Computed values

| Compound | Theory | Remark | Calculated insulator gap [eV] |
|---|---|---|---|
| single-layer WSe₂–amorphous Si₂Y₂O₇ interface | dielectric-dependent PBE0 | a learned potential made the glass; this method failed its lab check | 7.296 |
| Si–amorphous Mg₀.₆B₀.₄O₁.₂ interface | dielectric-dependent PBE0 | a learned potential made the glass; this method failed its lab check | 7.500 |
| single-layer WSe₂–amorphous AlO₁.₂₉N₀.₁₄ interface | dielectric-dependent PBE0 | a learned potential made the glass; this method failed its lab check | 6.479 |
| 4H-SiC–amorphous Hf₀.₈Ta₀.₂O₁.₂₈N₀.₅₅ interface | dielectric-dependent PBE0 | a learned potential made the glass | 4.112 |
| InAs–amorphous Si₃N₄ interface | dielectric-dependent PBE0 | a learned potential made the glass; this method failed its lab check | 4.655 |
| 4H-SiC–amorphous Al₀.₈Si₀.₂O₁.₆ interface | dielectric-dependent PBE0 | a learned potential made the glass | 7.533 |
| amorphous P0.5Sc0.5O1.22N0.52 on 4H-SiC | dielectric-dependent PBE0 | a learned potential made the glass | 5.961 |
| 3C-SiC–amorphous Al₀.₈Zr₀.₂O₁.₆ interface | dielectric-dependent PBE0 | a learned potential made the glass; this method failed its lab check | 6.918 |
| GaN–amorphous Sn₀.₇Ta₀.₃O₂.₁₅ interface | dielectric-dependent PBE0 | a learned potential made the glass | 4.130 |
| 4H-SiC–amorphous Tb₀.₈Sr₀.₂O₁.₄ interface | dielectric-dependent PBE0 | a learned potential made the glass; 4f levels left out | 5.173 |
| amorphous SiO2 on InGaP2 | dielectric-dependent PBE0 | a learned potential made the glass; this method failed its lab check | 9.830 |
| Ge–amorphous Hf₀.₆Zr₀.₄O₂ interface | dielectric-dependent PBE0 | a learned potential made the glass; this method failed its lab check | 5.797 |